Simulation summary

α-cristobalite SiO$_{2}$(101) surface with 2.4 OSi(CH3)3 and 2.4 OH groups per nm², Cl atom (bonded to Al) of intact adsorbed AlMe2Cl, adsorption density 0.61 nm⁻²
functional: PBEsol ΔSCF on r²SCAN+rVV10 geometries
remark: not checked against measurements; one of several forms of this termination
core-level Cl 2p3/2 binding-energy shift (relative to Cl bonded to Al in gaseous AlMe2Cl): -2.14 eV

Ge(100)-(2×1) surface made up of H–Ge–Ge–OH dimers with all OH groups on one side of the row, band of the skeletal bend at Mo bonded to Cl and three O (the higher in wavenumber of 2 such; one mode per cell) at the reacting site after the step O-H* + MoO2Cl2 → O-MoO2Cl* + HCl, cell covering 1.3 square nanometres
functional: rev-vdW-DF2
remark: the product may have lower forms
harmonic wavenumber: 352 cm-1

gaseous ZrCl, name: zirconium monochloride
functional: r²SCAN-D4//ωB97X-D3(BJ)
remark: not checked against measurements; a ground state's spin is unsure
adiabatic ionization energy: 6.67 eV
vertical electron affinity: 0.87 eV
adiabatic electron affinity: 0.90 eV

low-density non-crystalline InGaZnO$_{4}$ (mass density 5.24 g/cm³), O atom (bonded to 1 Ga and 2 Zn; 3.99 Å from the defect) at interstitial H (charge +1; as a hydroxyl; nearest metals Ga at 2.4 Å, Zn at 2.7 Å, Zn at 2.9 Å, Zn at 2.9 Å and Ga at 3.1 Å)
functional: r2SCAN
remark: not checked against measurements; a learned potential made the glass; without the cell's charged background, about 0.2 eV higher per unit of positive charge; with the core hole its sign may differ
initial-state O 1s binding-energy shift (relative to its element's mean in the defect-free film): -0.28 eV
initial-state O 1s binding-energy shift (relative to the same atom without the defect): 0.21 eV

solid MgF$_{2}$ in P42/mnm, etch reaction MgF2(s) + 2 PMe3(g) → MgF2(PMe3)2(g)
functional: HSE06-D3(BJ)//r²SCAN+rVV10
remark: only r2SCAN+rVV10 has a lab check's verdict
overall reaction energy per atom removed: 2.25 eV

AbA BcB-stacked Janus bilayer MoSSe (Se-Mo-S/S-Mo-Se), stacking listed bottom to top, anions in uppercase
functional: r²SCAN+rVV10
remark: not checked against measurements
valence band maximum relative to the vacuum above (at Γ): -4.907 eV
share of the valence band maximum on layer 1 from the bottom: 47 %
share of the valence band maximum on layer 2 from the bottom: 53 %
conduction band minimum relative to the vacuum above (at K): -3.897 eV
share of the conduction band minimum on layer 1 from the bottom: 100 %
share of the conduction band minimum on layer 2 from the bottom: 0.00 %

amorphous In-Ga-O with In:Ga = 3:1, O atom (bonded to 4 In; 3.68 Å from the defect) at an O vacancy (charge +2; the missing O was bonded to 3 In; nearest metals In at 2.2 Å, In at 2.3 Å, In at 2.3 Å, In at 3.6 Å and In at 3.6 Å)
functional: r2SCAN
remark: such values missed their lab check; a learned potential made the glass; the sign means little, as η is near 1
quadrupole coupling C_Q of ¹⁷O: -3.61 MHz
field-gradient asymmetry η: 0.92

Al,Ce-codoped polar orthorhombic (Pca2_1) ZrO$_{2}$ with Al on 6.25% and Ce on 3.12% of the cation sites and compensating vacancies on 1.56% of the O sites, no applied stress, one quasirandom Zr$_{29}$Al$_{2}$CeO$_{63}$ supercell, lowest-energy route found for polarity inversion of 32 f.u., path unconstrained
functional: HSE06 on r²SCAN+rVV10 geometries
remark: not checked against measurements
switching barrier: 12.3 meV per formula unit

Al8Mo3 in C2/m, Al vacancy, the 4i Al site whose nearest neighbor is Mo at 2.55 Å, cell with β = 101°
functional: PBEsol + defect scattering theory
remark: not checked against measurements; only the initial slope, as a whole at.% may add far less; may not be converged with the cell's size
residual resistivity in the dilute limit (averaged over directions): 3890 μΩ cm per at.%

amorphous WO3 with 4.1 OH per nm² (a model of tungsten's native oxide), carrying the product of O-H* + Ru(EtCp)2 → O-Ru(EtCp)* + EtCpH, reaction Ru(EtCp)* + H2 → RuH* + EtCpH, 1.46 nm² cell
functional: r²SCAN+rVV10
remark: not checked against measurements; a structure isn't fully relaxed; one patch of a glass that a learned potential made; the reference surface relaxed to a lower form
reaction energy (from the separated reactants to the adsorbed products): 1.34 eV
desorption energy of the gaseous product: 1.61 eV

bcc Mo(110) / Al3-terminated C15 Al2Ca(111) junction, bottom-up, matched 12:3 in-plane cells, ≤ 2.6% lattice strain, aligned close-packed directions
functional: r2SCAN
remark: an idealized interface
interlayer spacing (between the lower Mo and the upper Al2Ca): 2.15 Å
shortest Mo-Al distance (between the lower Mo and the upper Al2Ca): 2.61 Å
shortest Mo-Ca distance (between the lower Mo and the upper Al2Ca): 3.75 Å

AlN in P6$_{3}$mc, ordered alloy with germanium at a site fraction x = 1/8 on the aluminum sublattice, wurtzite, charge-neutral Al$_{7}$GeN$_{8}$ supercell, space group P3m1, uniaxial tension along [0001], other stress components relaxed
functional: r2SCAN
remark: run without spin, though a magnetic state lies lower at the highest stress
volume change (at 1% tensile strain): 0.5 %
volume change (at 2.5% tensile strain): 1.3 %
volume change (at 5% tensile strain): 2.8 %
volume change (at 7.5% tensile strain): 4.5 %
volume change (at 10% tensile strain): 6.4 %
volume change (at 12.5% tensile strain): 8.5 %

gas-phase dissociative electron attachment e⁻ + In(dmae) → In⁻ + dmae, dmae: 2-dimethylaminoethoxo
functional: ωB97M-V//ωB97X-D3(BJ)
remark: not checked against measurements; an atom's spin-orbit lowering may be too small
thermochemical threshold energy at 0 K: 3.55 eV

gaseous IrHF3⁻, triplet, anion of: trifluorohydridoiridium
functional: ωB97X-D3(BJ)
largest F-Ir-H angle: 180 degrees

w-GaN:Lu with Lu at 25% of cation sites, fully relaxed, single Ga$_{36}$Lu$_{12}$N$_{48}$ SQS
functional: r²SCAN+rVV10
remark: not checked against measurements
longitudinal sound speed along c at open circuit: 6.19 km/s

ZnO, P interstitial (P$_{\mathrm{i}}$)
functional: HSE06 + a hydrogenic model with r²SCAN's band mass
remark: a lower state may be missing; a less sure level; the host's gap may be too narrow; this method missed its lab check
transition level above valence band (+1/0): 2.51 eV
transition level below conduction band (+1/0): 0.03 eV